Task: estimate the RPBE result for Sn at the (21-31) twin boundary in hcp Ru (one solute atom per 0.93 nm²) (remark: the same calculation in r2SCAN missed its lab check).
Answer: E_seg,min (from a bulk Ru substitutional site, negative if bound) -1.13 eV

Q: What does r2SCAN give for interfacial Cl at coincident Ru(0001)/low-quartz SiO2(0001) (O-terminated) (most stable interstitial site, one solute atom per 0.82 nm², matched at 13:4 surface cells, rotated by 13.9°, SiO2 strained by -0.9% and -0.9%) (remark: not checked against measurements; an idealized interface, with no sites tried inside the SiO2; may depend strongly on the coverage; an atom of the other material was displaced)?
A: The E_seg relative to a substitutional site in bulk Ru (negative if bound) is -3.91 eV.